Calculated properties

When Pt3Si4 [C2/m] is calculated with PBEsol, the lattice constant a is 6.645 angstrom, the unit cell dimension b is 3.851 angstrom, the unit-cell edge length c is 8.949 angstrom, the volumetric mass density is 10.45 g/cm3, the average nearest-neighbor distance ⟨d_NN⟩ is 2.449 angstrom and the lattice parameter β (conventional cell) is 104.6 °.
When NiCu10Al3 [P3m1] (at 8 GPa) is calculated with r²SCAN, the volume change is -4.755 %.
When CsGeF3 [R3c] is calculated with LDA (remark: doubtful), the electron effective mass m* is 0.80 m_0.
When Co2CuIn [P4/mmm] is calculated with MGGAC, the net magnetization is 0.8 μ_B/atom.
When BaMgZn2 [R3m] is calculated with PBEsol (remark: without LO-TO splitting), the highest-frequency Γ mode without LO–TO splitting is 226 cm⁻¹.
When MgCdS2 [P4/mmm] (on the lattice of MgCdSe2) is calculated with r²SCAN, the average nearest-neighbor distance ⟨d_NN⟩ is 2.797 angstrom and the average S-site bond length (6 nearest neighbors) is 2.798 angstrom.
When ScRh4Ga3 [R-3m] is calculated with r²SCAN, the lattice constant a is 4.322 angstrom, the unit-cell edge length c is 20.99 angstrom, the volumetric mass density is 9.769 g/cm3 and the average nearest-neighbor distance ⟨d_NN⟩ is 2.580 angstrom.
We ran PBEsol on Ir4In3Sn3 [P2/m] (remark: without LO-TO splitting) and found that its highest-frequency Γ mode without LO–TO splitting is 203 cm⁻¹.
We ran HSE06 on Tl2GeClBr5 [I4mm] and found that its calculated band gap E_g is 2.0 eV.
We ran r²SCAN+SOC on VMoGe3As [Cm] and found that its near-Fermi-level density of states (DOS, window half-width ≈ 0.4 eV) is 0.333 states/eV per atom.
When Hf3Ni4Ge4 [Immm] is calculated with PBEsol, the average volume per atom is 14 Å3/atom.
When C16H24Cl4CuN2 [C2] is calculated with rVV10, the largest local spin magnetic moment μ_spin is 0.501 μ_B.
When In4SeS [Amm2] (+1.5% biaxial strain in the (001) plane) is calculated with r²SCAN, the average volume per atom is 26 Å3/atom.
We ran r²SCAN on In4B2P5As [P3m1] and found that its ΔH_f is 0.0 eV per atom.
We ran EAM (force field) on Pt2Cu3 [I4/mmm] (remark: doubtful: it relaxed to a cell whose proportions differ from the given one's by over 8%) and found that its average volume per atom is 12 Å3/atom.
We ran LDA on In2Al2P3Sb [R3m] (-2% biaxial strain in the (11-20) plane) and found that its near-Fermi-level density of states (DOS, window half-width ≈ 0.2 eV) is 0.072 states/eV per atom.